{"formula": "Ba3SrO4", "sg": "Pm-3m", "xc": "PBE0", "Eg (PBE0) [eV]": 4.20}